First-principles data

With HSE06, we obtain for Hf on Zr's site next to interstitial F in monoclinic ZrO2 in P21/c (remark: Hf_Zr–F_i can rearrange into a lower defect; shallow levels aren't counted) a q_min (most negative stable charge) of -1 e.